[DFT-HSE06] NaCoHP₂O₇ [P1]: sizes of the largest moments within atomic spheres (Co) = 2.65 μB
[r2SCAN+U] AcFeSbO₆ [P3̄1c]: electron density of states mass = 0.72 m_e, effective density of conduction states at 300 K = 1.5e+19 per cm³, distance to the next conduction band of its spin = 0.10 eV, distance to the conduction bottom of the other spin = 1.50 eV, hole mass = 2.5 m_e, hole density of states mass = 1.9 m_e
[r2SCAN+rVV10] NaSrYBr₆ [P3̄1c]: mean electron mass = 2.30 m_e
[r2SCAN+U+rVV10] Rb₂WCl₄F₂ [C2/m]: volume = 24 Å³/atom